Sc6Te3S2 (C2) | PET-OMat-S (machine-learned potential) (remark: doubtful: the cell and its end members may not have kept one structure) | energy of mixing from Sc6S5 and Sc6Te5 in the C2/m structure: 31.03 meV/atom